First-principles data

formula; system; functional; remark; quadrupole coupling constant C_Q of ¹¹⁵In [MHz]; asymmetry parameter η of the electric field gradient tensor
low-density a-InGaZnO₄ (ρ = 5.24 g/cm³); "In atom (bonded to 5 O; 3.32 Å from the defect) at interstitial H (charge -1; as H on metal; nearest metals In at 1.8 Å, Zn at 2.7 Å, Zn at 2.7 Å, Ga at 2.9 Å and Ga at 3.3 Å)"; r2SCAN; "such values missed their lab check, which had only other elements; a learned potential made the glass; usually not the lowest form at this charge"; -190; 0.84